When tetragonal YNi2Ga2C (space group I4/mmm) is calculated with PET-OMat-S (machine-learned potential), the formation energy per atom is -0.2 eV/atom.

We ran RPBE on LuNbO4 (space group P21) (remark: doubtful: it includes the strain energy of another functional's geometry) and found that its formation energy per atom is -2.8 eV/atom.